Computed values

MnV₃ (#225), (110) facet, slab thickness = 4.1 Å by r²SCAN → electron work function 4.62 eV
Ni6In2N (Fm-3m), neutral N vacancy, 36-atom cell by GGA-PBEsol (remark: doubtful: the average over energy may be far from the value at the Fermi level itself, and can even change the other way) → DOS within ~0.4 eV of EF 0.624 states/eV per atom
RuCoTa (#74) by PET-OMat-S (machine-learned potential) → elastic Debye temperature θD 355.2 K
ZrIn₃Y₃Te₈ (#166) by SG4 → elastic stiffness constant C33 51.77 GPa, elastic stiffness constant C44 30.76 GPa, Voigt-Reuss-Hill Poisson ratio ν_VRH 0.182
Zn₂Cd₃MgS₆, thin (101̄0)-oriented layer, thickness ≈ 12 Å, indexed as {11-20} in the underlying hexagonal cell, O substituted for the outermost S by TM → electron affinity χ 3.90 eV
SnGe₅ (#4), antimony-for-germanium substitution (site 5 of 5), 1 of 20 replaced by LDA → substitutional energy 0.31 eV
Bi2O2ClBr (P4mm), sheet, 1 layer by r2SCAN+rVV10 → E_vac − E_VBM 7.59 eV
Ag8Al3Ga3 (Pm) by BEEF-vdW (remark: doubtful: it includes the strain energy of another functional's geometry) → formation energy per atom 0.02 eV atom⁻¹
2H-AlAgO₂, (101̄0) facet, slab thickness = 10.0 Å by AM05 → electron affinity χ 4.02 eV
InAgZr₂ (#123), (110) facet, slab thickness = 4.4 Å by vdW-DF-C09 (remark: doubtful: it includes the strain energy of another functional's geometry) → γ_surf 1.77 J m-2
VGa₄O₈ (#12) by BLYP → largest on-site spin moment 0.978 μ_B
PuNiC2 (Amm2) by PBEsol+SOC → DOS within ~0.2 eV of EF 1.568 states/eV per atom, largest on-site spin moment 4.461 μ_B, maximum absolute local orbital moment 2.360 μ_B
BeCsF₃ (#19) by sX-LDA → calculated lowest direct bandgap 9.020 eV
Cu₅Ag₂Ni (#160), lithium-for-copper substitution (site 2 of 5), x_Li = 5% by WC → DOS within ~0.4 eV of EF 0.471 states/eV per atom, electron spin polarization in an energy window around EF -11.52 %, largest on-site spin moment 0.195 μ_B
TiSc₃N₄ (#65), carbon-for-nitrogen substitution (next to 5 Sc and 1 Ti), 1 of 16 replaced by AM05 → DOS within ~0.4 eV of EF 0.162 states/eV per atom
Sn₂Si₃ (#119), bismuth-for-tin substitution (site 2 of 3), 1 of 12 replaced by vdW-DF2 → substitutional energy 0.95 eV
VTa₄HfC₄ (#10) by r²SCAN → unit-cell parameter a 5.421 Å, b-axis lattice constant 3.133 Å, cell parameter along the c axis 7.633 Å
Ba₆Na₁₆N (#229) by r2SCAN-L → DOS within ~0.4 eV of EF 0.796 states/eV per atom
CuLa₆Se₅ (#12), (010) facet, slab thickness = 6.4 Å by HSEsol → DOS within ~0.2 eV of EF 0.507 states/eV per atom
SnPdBa (#198) by r2SCAN+SOC → calculated band gap Eg 0.00 eV
Zn₂HgO₃ (#43), cadmium-for-zinc substitution (site 1 of 3), 1 of 8 replaced by LDA (remark: doubtful: it includes the strain energy of another functional's geometry) → substitutional energy 0.93 eV
Bi₄Ni₂RbCs₃ (#38) by PET-OMat-S+D3(BJ) (machine-learned potential) → formation energy per atom -0.17 eV atom⁻¹
Co₃Fe₄ (#139), (100) facet, slab thickness = 7.0 Å by HSE06 → calculated band gap Eg 0.00 eV
SiC, phosphorus-for-silicon substitution in a sheet, x_P = 2.78% by HSE06 → thickness excluding van der Waals radii 0.000 Å, mean distance between the dopant and its 3 nearest neighbours 1.731 Å, change in the in-plane area per atom -0.181 %